According to r2SCAN meta-GGA, GaP (F-43m) with Si on 3.12% of the P sites (7.7×10²⁰ cm⁻³) (periodic array of neutral dopants, at the undoped r2SCAN lattice, no spin-orbit coupling) (remark: not checked against measurements) has an energy of the VBM above the Fermi level for the undoped host at the same hole concentration, assuming rigid bands of 0.216 eV and a rigid-band density of states at the Fermi level of the undoped host at the same hole concentration of 5.5e+21 per eV per cm³. According to TASK on r²SCAN geometries, F-43m GaSb containing 5.5×10²⁰ cm⁻³ of C_Sb defects (3.12% of Sb sites) (periodic array of neutral dopants, at the undoped r2SCAN+rVV10 lattice, no spin-orbit coupling) (remark: not checked against measurements) has an energy of the VBM above the Fermi level for the undoped host at the same hole concentration, assuming rigid bands of 0.272 eV and a rigid-band density of states at the Fermi level of the undoped host at the same hole concentration of 3.2e+21 per eV per cm³. At the LAK on r²SCAN geometries level, F-43m CdTe containing 9.0×10²⁰ cm⁻³ of Cu_Cd defects (6.25% of Cd sites) (periodic array of neutral dopants, at the undoped r2SCAN+rVV10 lattice, no spin-orbit coupling) (remark: not checked against measurements) shows a VBM position above EF in the charged, jellium-compensated undoped cell with the same hole count of 0.195 eV. At the HSE06 on r²SCAN geometries level, the P-4m2 phase of GaAlAs2 in which beryllium substitutes for 12.5% of the gallium atoms (1.4×10²¹ dopants per cm³) (ordered alloy, periodic array of neutral dopants, at the undoped r2SCAN lattice, no spin-orbit coupling) (remark: not checked against measurements) shows a VBM position above EF in the charged, jellium-compensated undoped cell with the same hole count of 0.297 eV. At the HSE06 on r²SCAN geometries level, silicon (space group Fd-3m) with a substitutional zinc concentration of 1.5×10²¹ atoms/cm³ (3.12 at.%) (periodic array of neutral dopants, at the undoped r2SCAN lattice, no spin-orbit coupling) (remark: not checked against measurements) shows a VBM position above EF in the charged, jellium-compensated undoped cell with the same hole count of 0.614 eV. According to r2SCAN meta-GGA, F-43m InSb containing 9.0×10²⁰ cm⁻³ of Cd_In defects (6.25% of In sites) (periodic array of neutral dopants, at the undoped r2SCAN+rVV10 lattice, no spin-orbit coupling) (remark: not checked against measurements) has a Fermi level position below the valence band maximum of 0.292 eV and an E_CBM − EF of 0.423 eV. According to r2SCAN meta-GGA, Be-doped AlP (F-43m, 6.25% of Al sites substituted, 1.5×10²¹ cm⁻³) (periodic array of neutral dopants, at the undoped r2SCAN lattice, no spin-orbit coupling) (remark: not checked against measurements) has a Fermi level position below the valence band maximum of 0.201 eV and an E_CBM − EF of 2.121 eV. According to r²SCAN on r²SCAN+rVV10 geometries, Sb-substituted 2H-MoS2 (P63/mmc, 2.08% of S replaced, N_Sb = 7.7×10²⁰ cm⁻³) (bulk layered crystal, periodic array of neutral dopants, at the undoped r2SCAN+rVV10 lattice, no spin-orbit coupling) (remark: not checked against measurements) has an energy of the VBM above the Fermi level for the undoped host at the same hole concentration, assuming rigid bands of 0.382 eV and a rigid-band density of states at the Fermi level of the undoped host at the same hole concentration of 3.4e+21 per eV per cm³. At the r2SCAN meta-GGA level, GaAlAs2 (P-4m2) doped with carbon to 6.8×10²⁰ cm⁻³ (3.12% of the arsenic sites) (ordered alloy, periodic array of neutral dopants, at the undoped r2SCAN lattice, no spin-orbit coupling) (remark: not checked against measurements) shows a VBM position above EF in the charged, jellium-compensated undoped cell with the same hole count of 0.185 eV. According to r2SCAN meta-GGA, InAlP2 (P-4m2) with Cd on 6.25% of the In sites (6.8×10²⁰ cm⁻³) (ordered alloy, periodic array of neutral dopants, at the undoped r2SCAN lattice, no spin-orbit coupling) (remark: not checked against measurements) has a VBM position above EF in the charged, jellium-compensated undoped cell with the same hole count of 0.211 eV. At the TASK on r²SCAN geometries level, C-doped GaP (F-43m, 6.25% of P sites substituted, 1.5×10²¹ cm⁻³) (periodic array of neutral dopants, at the undoped r2SCAN lattice, no spin-orbit coupling) (remark: not checked against measurements) shows a Fermi level position below the valence band maximum of 0.339 eV and an E_CBM − EF of 2.716 eV. According to LAK on r²SCAN geometries, GaAlAs2 (P-4m2) doped with zinc to 3.4×10²⁰ cm⁻³ (3.12% of the aluminum sites) (ordered alloy, periodic array of neutral dopants, at the undoped r2SCAN lattice, no spin-orbit coupling) (remark: not checked against measurements) has an energy of the VBM above the Fermi level for the undoped host at the same hole concentration, assuming rigid bands of 0.120 eV and a rigid-band density of states at the Fermi level of the undoped host at the same hole concentration of 4.6e+21 per eV per cm³. According to HSE06 on r²SCAN geometries, F-43m AlSb containing 5.4×10²⁰ cm⁻³ of Mg_Al defects (3.12% of Al sites) (periodic array of neutral dopants, at the undoped r2SCAN+rVV10 lattice, no spin-orbit coupling) (remark: not checked against measurements) has a Fermi level position below the valence band maximum of 0.166 eV and an E_CBM − EF of 1.865 eV. According to HSE06 on r²SCAN geometries, the P-4m2 phase of InAlP2 in which beryllium substitutes for 12.5% of the aluminum atoms (1.4×10²¹ dopants per cm³) (ordered alloy, periodic array of neutral dopants, at the undoped r2SCAN lattice, no spin-orbit coupling) (remark: not checked against measurements) has a VBM position above EF in the charged, jellium-compensated undoped cell with the same hole count of 0.317 eV. According to r2SCAN meta-GGA, CdTe (F-43m) with P on 3.12% of the Te sites (4.5×10²⁰ cm⁻³) (periodic array of neutral dopants, at the undoped r2SCAN+rVV10 lattice, no spin-orbit coupling) (remark: not checked against measurements) has a Fermi level position below the valence band maximum of 0.120 eV and an E_CBM − EF of 1.298 eV. At the LAK on r²SCAN geometries level, F-43m GaP containing 3.9×10²⁰ cm⁻³ of Zn_Ga defects (1.56% of Ga sites) (periodic array of neutral dopants, at the undoped r2SCAN lattice, no spin-orbit coupling) (remark: not checked against measurements) shows a VBM position above EF in the charged, jellium-compensated undoped cell with the same hole count of 0.131 eV.